Compound & System & Functional & Remark & ¹⁸³W anisotropic HFCC (A∥ − A$_{iso}$)/2 [MHz] \\
\hline
monoclinic HfO$_2$ & $\mathrm{W_{Hf}}$, charge -2, spin 1, about C1 symmetry, nucleus: W with 6 O at 2.03 to 2.36 Å, part of the defect and with the most spin & r²SCAN on HSE06 geometries & transition-metal guests' couplings missed their lab check; this charge is never the stable one; the orbital term is left out, and may be large; the isotropic part lacks core polarization; in a test radical the isotropic part was over 25% off the all-electron value & 5.83 \\